Computed values

Compound  Space group  System  Method  Remark  Result
Al1 Ba3 F1 O4  I4/mcm, #140  -  SevenNet-0+D3(BJ) (machine-learned potential)  without LO-TO splitting  highest optical phonon frequency at Γ 664 cm⁻¹
Ca4Cl3FAt4  I-42m  -  r2SCAN+D3(BJ)-ATM  doubtful: the cell and its end members may not have kept one structure  enthalpy of mixing ΔH_mix from the P4/nmm end members CaFAt and CaClAt 45.63 meV/atom
Ag2 In1  Cmcm, #63  +1.5% biaxial strain parallel to (001)  DFT (r2SCAN)  -  density of states N(E) averaged over approximately E_F ± 0.2 eV 0.259 states/eV per atom; average of the two in-plane principal stresses (tension taken as positive) 1.669 GPa
CoCu  Pm-3m  -  DFT (LDA)  -  mean atomic volume 11 Å³ per atom
Ba2 F2 Se1  I4/mmm, #139  -  DFT-PBEsol  -  average electron effective mass 0.87 m0
Pb7 Pd5  I4mm, #107  -  DFT (r2SCAN)  -  lowest q = 0 optical phonon frequency ν_opt (minus sign if imaginary) 33.40 cm⁻¹
YFe2GeSi  I4mm  +1.5% biaxial strain in the (001) plane  DFT-PBEsol  without LO-TO splitting  highest optical phonon frequency at Γ 425 cm⁻¹
Au1 Pd2 V1  P4/mmm, #123  -  LAK  -  density of states N(E) averaged over approximately E_F ± 0.2 eV 0.914 states/eV per atom; mean magnitude of the group velocity on the Fermi surface 3.818 10⁵ m/s
Li4CuNBrCl  Imm2  -  rev-vdW-DF2  -  computed min. direct gap 1.338 eV
ZrTa2Hf3  P4/mmm  -  HSE03  -  density of states N(E) averaged over approximately E_F ± 0.2 eV 1.460 states/eV per atom
Cd1 Ti5  P-6m2, #187  10 GPa  hybrid DFT (HSE06)  -  mean atomic volume 17 Å³ per atom
Cl6 Mg1 Sn1  R-3, #148  -  DFT (LDA)  -  average electron effective mass 0.60 m0